Computed values

| formula | space group | case | functional | mean nearest-neighbor separation [Å] | vertical distance between the film's topmost and bottommost nuclei [Å] | shortest interatomic contact [Å] |
|---|---|---|---|---|---|---|
| lithium niobite (LiNbO2) | P6_3/mmc | (11-20) facet, thickness t = 5.7 Å | r2SCAN | 1.969 | 4.263 | 1.948 |
| L11 CuNi (10-10) surface | - | thickness t = 5.1 Å | PBE | 2.448 | 4.295 | 2.394 |